First-principles data

* D03 Mg$_3$Nd, H$_{\mathrm{i}}$ defect: r2SCAN (remark: 4f moments left out) H binding energy (one added atom) 0.20 eV, relaxation volume of one H interstitial -0.6 Å^3, change in total magnetic moment of the cell on adding one H atom 0.00 μB
* Y-Sc-Ni compound Y$_2$ScNi$_2$ in R-3, H$_{\mathrm{i}}$ defect: r2SCAN H binding energy (one added atom) 0.98 eV, relaxation volume of one H interstitial -2.2 Å^3, change in total magnetic moment of the cell on adding one H atom 0.00 μB
* ZrGa2-type Al$_2$Ti, H$_{\mathrm{i}}$ defect: r2SCAN H binding energy (one added atom) -0.17 eV, relaxation volume of one H interstitial 1.7 Å^3, change in total magnetic moment of the cell on adding one H atom 0.00 μB
* filled skutterudite Ru$_4$PrAs$_{12}$, H$_{\mathrm{i}}$ defect: r2SCAN (remark: 4f moments left out) H binding energy (one added atom) -0.28 eV, relaxation volume of one H interstitial 4.3 Å^3, change in total magnetic moment of the cell on adding one H atom 0.00 μB